Computed values

1. TiSiN2O [Cm]: DFT-PBE (remark: doubtful: it includes the strain energy of another functional's geometry) formation energy -1.70 eV per atom
2. MnBi2Te4 [R-3m]: LAK (remark: doubtful: it includes the strain energy of another functional's geometry) formation energy -0.19 eV per atom
3. Sn8KRbP6O24 [R3]: MACE-MPA-0 (machine-learned potential) formation energy -2.11 eV per atom
4. GaAlScN3 [C2/c]: DFT (r2SCAN) (remark: doubtful: it includes the strain energy of another functional's geometry) formation energy -1.19 eV per atom
5. alpha-SnS [Pnma]: PET-OMat-S (machine-learned potential) (remark: doubtful: it includes the strain energy of another functional's geometry) formation energy -0.45 eV per atom [measured: formation enthalpy = -0.518 eV/atom (298 K)]
6. ZnBe3STeSe2 [Cm]: DFT-PBEsol (remark: doubtful: it includes the strain energy of another functional's geometry) formation energy -0.66 eV per atom
7. Bi2AlIn [R-3m]: DFT-PBE formation energy 0.12 eV per atom
8. Bi2Se2IBr [Pmn21]: DFT (LDA) (remark: doubtful: it includes the strain energy of another functional's geometry) formation energy -0.60 eV per atom